* Zn2Si2SbAs3 in C2, No. 5, P atom occupying a Si lattice site, growth conditions giving the lowest defect formation energy: r2SCAN with HSE06 band edges formation energy with Fermi level at valence band top (charge +1) 1.14 eV, formation energy with Fermi level at valence band top (charge 0) 2.12 eV, formation energy with Fermi level at valence band top (charge -1) 3.40 eV
* Cu2InAlSe4 in I-42m, Mg on Cu's site, in the growth that favours it most: r2SCAN with HSE06 band edges formation energy with Fermi level at valence band top (charge +1) -0.33 eV, formation energy with Fermi level at valence band top (charge 0) 0.84 eV
* La2Hf2O7 pyrochlore, O interstitial, growth conditions giving the lowest defect formation energy: r2SCAN with HSE06 band edges (remark: further charges may be stable) formation energy with Fermi level at valence band top (charge +1) 1.54 eV, formation energy with Fermi level at valence band top (charge 0) 2.55 eV, formation energy with Fermi level at valence band top (charge -2) 5.55 eV
* Al6Ge5 in R-3c, No. 167, interstitial H atom, growth conditions giving the lowest defect formation energy: r2SCAN with HSE06 band edges formation energy with Fermi level at valence band top (charge +1) 0.98 eV, formation energy with Fermi level at valence band top (charge -1) 2.10 eV
* YBi(PO4)2 in I-4m2, No. 119, Bi interstitial, growth conditions giving the lowest defect formation energy: r2SCAN with HSE06 band edges (remark: further charges may be stable) formation energy with Fermi level at valence band top (charge -3) 21.96 eV
* SrBiO3 in C2/c, No. 15, F atom occupying an O lattice site, Wyckoff position 8f (0.08, 0.23, 0.06), chemical potentials set by the host's decomposition products: r2SCAN with HSE06 band edges (remark: further charges may be stable) formation energy with Fermi level at valence band top (charge +1) 0.14 eV, formation energy with Fermi level at valence band top (charge -1) 2.34 eV
* orthorhombic GeS2, As atom occupying a Ge lattice site, 8a site (0, 0, 0), most favorable growth conditions for the defect: r2SCAN+rVV10 with HSE06 band edges formation energy with Fermi level at valence band top (charge +1) -0.67 eV, formation energy with Fermi level at valence band top (charge 0) 0.93 eV, formation energy with Fermi level at valence band top (charge -1) 2.91 eV
* CdAlSbTe in R3m, No. 160, Mg atom occupying an Al lattice site, growth conditions giving the lowest defect formation energy: r2SCAN+rVV10 with HSE06 band edges formation energy with Fermi level at valence band top (charge 0) 1.30 eV, formation energy with Fermi level at valence band top (charge -1) 1.35 eV
* SiAs4Se8 in F-43m, No. 216, Ge atom occupying an As lattice site, growth conditions giving the lowest defect formation energy: r2SCAN+rVV10 with HSE06 band edges formation energy with Fermi level at valence band top (charge -1) 0.90 eV
* PrInO3 perovskite, Mg atom occupying an In lattice site, growth conditions giving the lowest defect formation energy: r2SCAN with HSE06 band edges formation energy with Fermi level at valence band top (charge +1) 1.24 eV, formation energy with Fermi level at valence band top (charge 0) 1.51 eV, formation energy with Fermi level at valence band top (charge -1) 2.13 eV
* wurtzite InP in P6_3mc, No. 186, antisite P on the In sublattice, growth conditions giving the lowest defect formation energy: r2SCAN+rVV10 with HSE06 band edges formation energy with Fermi level at valence band top (charge +2) 0.29 eV, formation energy with Fermi level at valence band top (charge 0) 1.93 eV, formation energy with Fermi level at valence band top (charge -1) 3.61 eV, formation energy with Fermi level at valence band top (charge -2) 5.71 eV
* BiSnSbO6 in P312, No. 149, Sb-site vacancy, growth conditions giving the lowest defect formation energy: r2SCAN with HSE06 band edges (remark: further charges may be stable) formation energy with Fermi level at valence band top (charge 0) 7.95 eV, formation energy with Fermi level at valence band top (charge -1) 8.70 eV, formation energy with Fermi level at valence band top (charge -2) 9.70 eV, formation energy with Fermi level at valence band top (charge -3) 10.83 eV, formation energy with Fermi level at valence band top (charge -5) 13.63 eV
* ordered AlSb0.5As0.5 in P-4m2, No. 115, Mg atom occupying an Al lattice site, growth conditions giving the lowest defect formation energy: r2SCAN+rVV10 with HSE06 band edges (remark: further charges may be stable) formation energy with Fermi level at valence band top (charge -1) 1.18 eV
* Zn2SnSiN4 in Pmn2_1, No. 31, N-site vacancy, Wyckoff position 2a at (0, 0.68, 0.33), chemical potentials set by the host's decomposition phases: r2SCAN with HSE06 band edges formation energy with Fermi level at valence band top (charge +2) 0.25 eV, formation energy with Fermi level at valence band top (charge +1) 0.45 eV, formation energy with Fermi level at valence band top (charge 0) 2.98 eV
* tetragonal zircon BiVO4 in I4_1/amd, No. 141, vanadium-site vacancy, growth conditions giving the lowest defect formation energy: r2SCAN with HSE06 band edges formation energy with Fermi level at valence band top (charge 0) 5.08 eV, formation energy with Fermi level at valence band top (charge -1) 6.92 eV, formation energy with Fermi level at valence band top (charge -4) 11.85 eV, formation energy with Fermi level at valence band top (charge -5) 12.43 eV
* Na3DyCl6 in P21/c, interstitial Na, in the growth that favours it most: r2SCAN+rVV10 with HSE06 band edges (remark: further charges may be stable) formation energy with Fermi level at valence band top (charge +1) -3.89 eV, formation energy with Fermi level at valence band top (charge 0) 1.60 eV